Task: estimate the HSE06+D3 result for monoclinic C₇H₈N₄S (P2₁) (-1% isotropic strain within the (001) plane).
Answer: lattice constant a 4.368 Å, lattice constant b 5.260 Å, lattice constant c 17.49 Å, density 1.493 g/cm³, mean distance to the nearest neighbour 1.188 Å and shortest distance from H to its first shell of neighbours 1.024 Å

Task: estimate the r²SCAN result for tetragonal platinum(II) oxide (PtO) (P4₂/m).
Answer: density 14.41 g/cm³, mean distance to the nearest neighbour 2.067 Å, lattice constant a 5.768 Å, lattice constant c 5.848 Å and mean distance from the O site to its 4 nearest neighbours 2.083 Å
As measured, PtO (P42/mmc) has a density of 14.1 g/cm³.

Q: What does HSE06+D3(BJ) give for trigonal Mo₃VS₇Se (P3m1) (same cell size and shape as NbMo₃S₇Se)?
A: The net moment is 0.1 μB per atom.

Q: What does HSE06 give for tetragonal MnCs₃O₄ (I4̄2m) (same cell size and shape as Cs₃ReO₄)?
A: The largest spin moment on one atom is 1.800 μB.